First-principles data

CH3Br adsorbed at the Al-terminated γ-TiAl(110) surface by r²SCAN+rVV10//rev-vdW-DF2 (remark: the same calculation in rev-vdW-DF2 missed its lab check; the slab's lower magnetic state isn't used) → adsorption energy, with more negative values meaning stronger binding -0.39 eV, formation energy taking CH4(g), HBr(g) and H2(g) as reference states 0.45 eV
amorphous Si3N4 film surface with NH2 and NH site densities of 4.3 and 4.3 nm⁻², respectively, inhibitor layer of butanal (bound by butanal → C4H8O*, opening a bond of the surface), supercell area of 1.16 nm² by r²SCAN+rVV10 (remark: this method missed its lab check on layers' densities and losses; one more molecule would fit; one patch of a glass that a learned potential made; the slab has a lower form; this layer may not form) → differential reaction energy per molecule between coverages of 0 and 0.9 nm⁻² -1.64 eV, differential reaction energy per molecule between coverages of 0.9 and 1.7 nm⁻² -1.00 eV
the reaction Al(N(CH3)2)2(acac)* → Al(N(CH3)2)2* + acac* on Al-terminated RuAl(100), acac: acetylacetonate by harmonic transition-state theory on optB88-vdW//rev-vdW-DF2 (remark: the same calculation in rev-vdW-DF2 missed its lab check on barriers) → log10 k_fwd (s⁻¹) at 200 °C -6.5, log10 k_fwd (s⁻¹) at 300 °C -3.1, log10 k_fwd (s⁻¹) at 400 °C -0.8, log10 k_b (s⁻¹ per site, unit coverages) at 300 °C 5.3, base-10 logarithm of the reactive sticking coefficient at 300 °C 0.0
non-polar orthorhombic (Pbcn) HfO2 with In on 6.25% of the cation sites and Ta on 6.25% of the cation sites, stress-free, one quasi-random Hf28In2Ta2O64 cell by r²SCAN+rVV10 → effective coordination number (ECN) of In 5.9, average bond length of In 2.149 Å, effective coordination number (ECN) of Hf 5.8, average bond length of Hf 2.079 Å, effective coordination number (ECN) of Ta 5.7, average bond length of Ta 1.987 Å
CH3N(CH2)CH3(ads) → N(CH3)2(ads) + CH2(ads) on Al3Ta(110) with Al termination by harmonic transition-state theory on rev-vdW-DF2 (remark: this method missed its lab check on barriers) → log10 k_fwd (s⁻¹) at 200 °C -2.0, log10 k_fwd (s⁻¹) at 300 °C 0.8, log10 k_fwd (s⁻¹) at 400 °C 2.8, log10 k_b (s⁻¹ per site, unit coverages) at 300 °C -3.5
amorphous phosphosilicate with a 1:8 phosphorus-to-silicon atom ratio (represented by Si32P4O74), reaction P=O + HF → P(F)-OH of one molecule with one P=O bond, min. found across such bonds by rev-vdW-DF2 on r²SCAN+rVV10 geometries (remark: the same calculation in r2SCAN+rVV10 missed its lab check on reaction energies; the glass is a bond-switching model) → ΔE_rxn (vs. free molecule + empty glass, negative = favourable) -0.32 eV
gas-phase ion-pair formation e⁻ + Hf(MeCp)(NMe2)3 → Hf(NMe2)3⁺ + MeCp⁻ + e⁻ by PBE0-D3(BJ)//ωB97X-D3(BJ) (remark: not checked against measurements) → thermodynamic energy threshold E_thr at 0 K 7.85 eV
gas-phase ion-pair formation e⁻ + BCl(OtBu) → B(OtBu)⁺ (as loosely held pieces) + Cl⁻ + e⁻ by ωB97M-V//ωB97X-D3(BJ) (remark: not checked against measurements) → thermodynamic energy threshold E_thr at 0 K 7.67 eV